DFT results

PBEsol run on CGeSi4 [Imm2], (010) surface, 3.6 Å film finished: ionization energy = 4.40 eV
HSE06 run on α-V2O5 [Pmmn], (010) surface, 5.8 Å film finished: ionization energy = 7.65 eV
PW91 run on chalcopyrite magnesium silicon nitride (110) surface, 9.8 Å thick finished: ionization energy = 5.35 eV
PBE run on PbCl2, sheet finished: ionization energy = 7.23 eV
PBEsol run on orthorhombic distrontium silicide (010) surface, 5.2 Å thick finished: ionization energy = 0.55 eV
RPBE run on ScAlN2, (110) film, about 8 Å thick ({100} on the underlying cubic axes), with Lu for the outermost Sc finished: ionization energy = 2.15 eV
PBEsol run on MgInAlO4 (11-20) surface [R3m, no. 160], 4.9 Å thick finished: ionization energy = 5.65 eV
LDA run on Si2CN4 [Aea2], (100) surface, 13.8 Å film finished: ionization energy = 6.84 eV
RPBE+D3 run on SnSSe, nanosheet (remark: doubtful) finished: ionization energy = 5.98 eV
PBE run on wurtzite silicon carbide (10-10) surface, hydrogen-terminated film, 10.7 Å thick finished: ionization energy = 4.95 eV
LDA run on NaSc2AgO4 (010) surface [C2/m, no. 12], 6.4 Å thick finished: ionization energy = 5.12 eV
PBE run on zirconium titanate (ZrTiO4) [C2/m, no. 12], (100) slab, 5.1 Å thick finished: ionization energy = 5.93 eV